Crystal  Symmetry  Functional  Atomic volume [Å³ per atom]
Ga4PN2Sb  I-4  DFT (PBEsol)  16.7